reaction Ru(EtCp)(dmpd)* → Ru(EtCp)* + dmpd* on Ru(10-15) precovered with 11.8 H per nm², 1.69 nm² cell, dmpd: 2,4-dimethylpentadienyl | rev-vdW-DF2 (remark: this method missed its lab check on clean surfaces' barriers; the clean surface was searched harder than the layer) | ΔETS relative to the clean surface (gas-phase reference for both) 1.56 eV
Rh(acac)3* → Rh(acac)2* + acac* step on rhodium (111) bearing 1.3 adsorbed acetylacetonate per nm², 1.57 nm² cell, acac: acetylacetonate | RPBE//rev-vdW-DF2 (remark: DFT didn't follow the whole path; the clean surface's value is doubtful; further bonds break past the saddle) | ΔETS relative to the clean surface (gas-phase reference for both) 1.77 eV
reaction Ni(tmeda)Cl2* → Ni(tmeda)Cl* + Cl* on Al/Ni-terminated NiAl(110) precovered with 5.5 C2H5 per nm², 1.64 nm² cell, tmeda: tetramethylethylenediamine | r2SCAN+rVV10//rev-vdW-DF2 (remark: the same calculation in rev-vdW-DF2 missed its lab check on clean surfaces' barriers; the layer has a lower arrangement that the search missed; the saddle has no imaginary mode on a rigid slab; the layer rearranges into a higher form than its reference, and a lower one may exist; the search may have missed a lower arrangement of the layer; may be bound too weakly, as this method favours another spin; it binds differently on the clean surface) | ΔETS relative to the clean surface (gas-phase reference for both) 0.99 eV
ALD surface step MoOF4* + Al* → MoOF3* + AlF* on Mo(110) with 14.3 nm⁻² of preadsorbed Al, periodic surface cell of 1.12 square nanometres | RPBE//rev-vdW-DF2 (remark: the saddle has no imaginary mode on a rigid slab) | ΔETS relative to the clean surface (gas-phase reference for both) 0.84 eV
dissociation of adsorbed SiH3Cl into adsorbed SiH3 and Cl on CH2CHCH2-precovered Ni/Si-terminated NiSi(111) (1.7 CH2CHCH2/nm²), periodic surface cell of 1.16 square nanometres | rev-vdW-DF2 (remark: this method missed its lab check on clean surfaces' barriers; the clean surface was searched harder than the layer; it binds differently on the clean surface) | ΔETS relative to the clean surface (gas-phase reference for both) -0.46 eV
reaction ScCp2Cl* → ScCpCl* + (Cp)* on Al/Sc-terminated Al3Sc(111) precovered with 10.3 Sc per nm², periodic surface cell of 2.03 square nanometres | optB88-vdW//rev-vdW-DF2 (remark: the same calculation in rev-vdW-DF2 missed its lab check on clean surfaces' barriers; the program warned about an electronic state; DFT didn't follow the whole path; it binds differently on the clean surface; the clean surface's value is doubtful) | ΔETS relative to the clean surface (gas-phase reference for both) -1.74 eV
reaction Co(tmeda)Cl2* → CoCl2* + tmeda* on Si-terminated CoSi2(111) precovered with 2.7 N(CH3)2 per nm², 1.49 nm² cell, tmeda: tetramethylethylenediamine | optB88-vdW//rev-vdW-DF2 (remark: the same calculation in rev-vdW-DF2 missed its lab check on clean surfaces' barriers; the clean surface was searched harder than the layer; DFT didn't follow the whole path; it binds differently on the clean surface; further bonds break past the saddle) | ΔETS relative to the clean surface (gas-phase reference for both) 0.54 eV
dissociation of adsorbed Ru(CO)4 into adsorbed Ru(CO)3 and CO on the Al-terminated RuAl(100) surface precovered with 14.9 aluminum atoms per nm², periodic surface cell of 1.07 square nanometres | r2SCAN+rVV10//rev-vdW-DF2 (remark: the same calculation in rev-vdW-DF2 missed its lab check on clean surfaces' barriers; the layer is metastable; the clean surface's value is doubtful) | ΔETS relative to the clean surface (gas-phase reference for both) -0.65 eV